{"formula": "CsPuCl6", "sg": "P-31c", "xc": "r2SCAN+rVV10", "electron DOS effective mass [m_0]": 27, "effective density of states for electrons at room temperature [cm⁻³]": 3.6e+21, "energy of the next same-spin conduction band above the lowest conduction band [eV]": 0.00, "mh [m_0]": 13, "hole DOS mass mdh [m_0]": 14, "Nv at room temperature [cm⁻³]": 1.3e+21}
{"formula": "LiHfON", "sg": "P4/mmm", "xc": "r²SCAN", "electron DOS effective mass [m_0]": 0.29, "effective density of states for electrons at room temperature [cm⁻³]": 3.9e+18, "splitting between the lowest and second-lowest conduction bands [eV]": 4.81, "mh [m_0]": 0.22, "hole DOS mass mdh [m_0]": 0.62, "Nv at room temperature [cm⁻³]": 1.2e+19}
{"formula": "sodium iodate", "sg": "Pnma", "xc": "r²SCAN", "electron DOS effective mass [m_0]": 2.4, "effective density of states for electrons at room temperature [cm⁻³]": 9.3e+19, "splitting between the lowest and second-lowest conduction bands [eV]": 0.00, "mh [m_0]": 2.4, "hole DOS mass mdh [m_0]": 3.8, "Nv at room temperature [cm⁻³]": 1.9e+20}
{"formula": "Ba4CaMn2MoO12", "sg": "R3m", "xc": "r2SCAN+U", "electron DOS effective mass [m_0]": 10, "effective density of states for electrons at room temperature [cm⁻³]": 8.2e+20, "energy of the next same-spin conduction band above the lowest conduction band [eV]": 0.01, "mh [m_0]": 6.4, "hole DOS mass mdh [m_0]": 5.1, "Nv at room temperature [cm⁻³]": 2.9e+20}
{"formula": "Li7O2Cl3", "sg": "I4/mmm", "xc": "r²SCAN", "electron DOS effective mass [m_0]": 0.57, "effective density of states for electrons at room temperature [cm⁻³]": 1.1e+19, "splitting between the lowest and second-lowest conduction bands [eV]": 1.21, "mh [m_0]": 2.8, "hole DOS mass mdh [m_0]": 6.2, "Nv at room temperature [cm⁻³]": 3.9e+20}
{"formula": "Na3Mn2Se4", "sg": "C2/c", "xc": "r2SCAN+rVV10", "electron DOS effective mass [m_0]": 4.7, "effective density of states for electrons at room temperature [cm⁻³]": 2.6e+20, "energy of the next same-spin conduction band above the lowest conduction band [eV]": 0.02, "mh [m_0]": 8.8, "hole DOS mass mdh [m_0]": 9.3, "Nv at room temperature [cm⁻³]": 7.1e+20}
{"formula": "Ca6Sn2NCl", "sg": "Fm-3m", "xc": "r2SCAN+rVV10", "electron DOS effective mass [m_0]": 0.32, "effective density of states for electrons at room temperature [cm⁻³]": 4.5e+18, "splitting between the lowest and second-lowest conduction bands [eV]": 0.00, "mh [m_0]": 0.099, "hole DOS mass mdh [m_0]": 0.31, "Nv at room temperature [cm⁻³]": 4.2e+18}
{"formula": "Sr2Pb2DyCu3O8", "sg": "P4/mmm", "xc": "r²SCAN", "electron DOS effective mass [m_0]": 1.5, "effective density of states for electrons at room temperature [cm⁻³]": 4.8e+19, "energy of the next same-spin conduction band above the lowest conduction band [eV]": 0.00, "mh [m_0]": 0.58, "hole DOS mass mdh [m_0]": 2.7, "Nv at room temperature [cm⁻³]": 1.1e+20}